Simulation summary

We ran HISS on Cd<sub>2</sub>Ge<sub>2</sub>Sb<sub>3</sub>P (space group C2) and found that its calculated band gap is 0.75 eV.